Computed values

Q: What does the learned potential PET-MAD give for PaWB2 [Pnma]?
A: The height above the crystal of the lowest other structure found, in a learned potential at its own relaxed structures is 121 meV per atom.